Formula & Symmetry & System & Functional & Calculated Eg [eV] \\
\hline
2H-CuAlO2 & - & +6.75% shear strain between [1-100] and [0001] & MN12-SX & 3.7 \\
ordered Ge0.25Sn0.75Te0.25Se0.75 & Amm2 & - & M06-SX & 0.0 \\